Simulation summary

According to scalar-relativistic r2SCAN, an isolated neutral Rb–Ir atom pair (lowest-energy spin-unrestricted solution found) has a N↑ − N↓ at 2.4 Å separation of 2. At the r2SCAN+rVV10 level, a surface Ir atom (bonded to 9 Ir, and to Cl of the adsorbate; level with the adsorbate-free surface's top heavy atom; one of 4 alike) beside reacted Si2Cl6 (split into Cl2Si (on Ir), Cl3Si (on Ir) and Cl (on Ir)) on bare Ir(111) surface (areal coverage of 0.98 per square nanometer) (remark: other products may be lower) shows a d_min(Ir–Ir) of 2.63 Å, an upper end of the Ir–Ir bond-length range of 2.79 Å and an Ir–Cl bond length to the adsorbate of 2.49 Å. At the transition-state theory on ωB97M-V//r2SCAN+rVV10 level, the reaction Si-H* + Hf(NEt2)4 → Si-Hf(NEt2)3* + HNEt2 (ligand exchange on a hydrogen-ended surface) on Si(100)-(2×1), with one H on each dimer atom (1.18 nm² cell) (remark: not checked against measurements; a lower path may exist; crowded by its periodic images) shows a base-10 logarithm of the rate constant (s⁻¹) at 100 °C, with the adsorbed state as the initial state of 0.6, a base-10 logarithm of the rate constant (s⁻¹) at 200 °C, with the adsorbed state as the initial state of 3.2, a base-10 logarithm of the rate constant (s⁻¹) at 300 °C, with the adsorbed state as the initial state of 4.9 and a base-10 logarithm of the rate constant (s⁻¹) at 400 °C, with the adsorbed state as the initial state of 6.1. According to HSE06 on r2SCAN+rVV10 geometries, anatase-type TiO₂ containing 2 oxygen vacancies and 4 Ti-site Ga for every 8 formula units (minimum-energy configuration among those examined, symmetry P1, at zero applied stress) (remark: not checked against measurements; the anatase cell is probably only metastable; the anatase cell is partly reconstructed) has a calculated VBM–CBM gap of 4.59 eV. At the ωB97M-V/SMD//B3LYP-D4 level, the second intermediate in the aqueous cleavage of the Si-Ge bond of Si(SiH3)2(OH)-GeH3 (a cluster model of SiGe) by F⁻ (3 further explicit waters, etchant at 1 mol/L, associative path; at this point: with the bond broken and a new group on the center) shows a Wiberg bond index of the Si–Ge bond to the leaving group of 0.34, an intrinsic atomic orbital (IAO) charge on the Si center of 1.00 e, an IAO-derived partial atomic charge on the Ge being displaced of -0.24 e and a Wiberg bond order (WBO) of the new silicon–fluorine bond of 0.49. According to HSE06 on r2SCAN+rVV10 geometries, an isolated slab with 7 metal-atom layers built from bulk ferroelectric Pca21 HfO₂ in the (100) orientation (uncapped clean surfaces, c-axis polar) (remark: this method missed its lab check; the k-mesh can miss a band edge) has an ionisation potential from the bulk valence band maximum averaged over the two faces of 8.80 eV. According to r2SCAN+rVV10//rev-vdW-DF2, decomposition of adsorbed COH to adsorbed OH and adsorbed atomic carbon on Al/Ir-terminated IrAl(110) (remark: the same calculation in rev-vdW-DF2 missed its lab check) has an energy barrier for the surface reaction from the adsorbed initial state of 1.10 eV. At the r2SCAN with a full core hole level, an O atom (neighbours Ga at 1.83 Å (which has 4 O), Ga at 1.89 Å (4 O), Zn at 1.94 Å (4 O)) in amorphous InGaZnO4 of low density (5.24 g/cm³) (defect-free, quenched sample 4, 1 eV broadening, energy scale calibrated to ZnO's measured peak) (remark: not checked against measurements; a learned potential made the glass) shows a peak photoabsorption cross section in the single-peaked O K-edge spectrum of 1.12 Mb. At the r2SCAN level, the O_N-Oᵢ associate in β-trisilicon tetranitride (charge 0, Cs symmetry, atom: the defect's O with the shorter distance to its nearest Si, with 1 Si as neighbours) shows an ωE (stiffest axis, all other atoms clamped) of 745 cm-1, a single-atom vibrational frequency along the axis of intermediate stiffness with all other atoms frozen of 320 cm-1 and a ν̃_E (softest axis, all other atoms fixed) of 252 cm-1. According to a collision-limit estimate on ωB97M-V//PBE0-D3(BJ) with Lindemann falloff, the gas-phase reaction Al(N(CH3)2)(C2H5)2 → Al(N(CH3)2)(C2H5)(CH2) + CH3 (remark: not checked against measurements) has a log10 of the upper limit to the rate constant in s⁻¹ at 300 °C in 100 Pa of N₂ of -12.5. According to r2SCAN, kotulskite (PdTe) (P63/mmc) (r2SCAN structure) has a ρλ along the a axis at constant λ of 14.0 ×10⁻¹⁶ Ω m², a ρ₀λ product along c (constant mean free path approximation) of 7.61 ×10⁻¹⁶ Ω m² and a ratio λ/⟨σ⟩ of mean free path to direction-averaged conductivity (constant λ) of 10.9 ×10⁻¹⁶ Ω m². According to RPBE, an isolated Cu adatom on H-covered Ru(0001) (1 ML H, fcc sites) (not reacted with the substrate) (remark: the same calculation in r2SCAN+rVV10 missed its lab check) has an adatom binding energy Eb, free-atom reference (positive = bound) of 1.89 eV. At the scalar-relativistic CCSD(T) level, an isolated neutral Ti–Co atom pair (lowest electronic state found, head-on collision, vs. center-of-mass energy) (remark: not checked against measurements; less sure, as one determinant describes the pair poorly) shows a distance of closest approach at 1 eV of 1.463 Å, a distance of closest approach at 3 eV of 1.390 Å and a distance of closest approach at 10 eV of 1.262 Å. At the r2SCAN+rVV10//rev-vdW-DF2 level, CF3C(O)O adsorbed on Rh(111) (remark: the same calculation in rev-vdW-DF2 missed its lab check; the slab's lower magnetic state isn't used) shows a formation energy w.r.t. H₂O(g) + CH₄(g) + HF(g) + H₂(g) of 3.84 eV. According to ωB97M-V//ωB97X-D3(BJ), the gas-phase dissociation GaMe2(nBu)⁺ → GaMe2 + nBu⁺ (rearranged) (remark: not checked against measurements) has an energy of dissociation at 0 K of 2.05 eV. At the B2GP-PLYP-D3(BJ)//ωB97X-D3(BJ) level, the gas-phase dissociative ionization e⁻ + IrMeCl3 → IrCl3 + CH3⁺ + 2 e⁻ (remark: not checked against measurements) shows a thermochemical threshold at 0 K of 12.12 eV.